SrCN2 (001) surface in I4/mcm / r2SCAN / surface energy per unit area: 0.79 J/m2
BaTbCuTeS2 (001) surface in Pnma / r2SCAN / surface energy per unit area: 0.54 J/m2
Sr2NiBi intermetallic in Pnma, (101) surface plane / PBEsol / surface energy per unit area: 0.60 J/m2
Be4GeN4 (102) surface in P4_2/nmc / r2SCAN / surface energy per unit area: 2.06 J/m2
Bi4B6O15 (001) surface in C2/c / r2SCAN / surface energy per unit area: 0.37 J/m2
Mg3BeGa5 intermetallic in P321, (11-22) surface plane / r2SCAN / surface energy per unit area: 0.90 J/m2
Ir3Pt5P3 in I41md, (112) surface / PBEsol / surface energy per unit area: 1.84 J/m2
cobalt nickel boride (CoNi2B) in Pnma, (201) surface plane / r2SCAN / surface energy per unit area: 2.48 J/m2